low-density non-crystalline InGaZnO4 (mass density 4.75 g/cm³), O vacancy (charge +1; the missing O was bonded to 1 In and 2 Ga; nearest metals Ga at 1.9 Å, In at 2.2 Å, Ga at 2.6 Å, Zn at 3.2 Å and Zn at 3.3 Å) / DFT (r2SCAN) (remark: not checked against measurements; a learned potential made the glass; this form is never the stable one in HSE06) / root-mean-square width of the entire electron spin resonance spectrum arising from indium, gallium and hydrogen hyperfine interactions 115.6 mT / RMS field spread σB of the whole In, Ga and H EPR hyperfine pattern about its center of gravity (largest single-nucleus contribution excluded) 52.2 mT / normalized participation ratio of the spin density (~170-atom cell) 0.054